Computed values

Task: estimate the rev-vdW-DF2 result for CCHC(ads) on O-precovered Ir(211) with an O areal density of 5.5 × 10^14 cm⁻² (lateral cell area: 1.09 nm²).
Answer: shortest interfacial C–Ir bond, adsorbate C to surface Ir 1.96 Å, longest C–C bond in the adsorbed species 1.49 Å and intramolecular C–H bond length of the adsorbed species 1.09 Å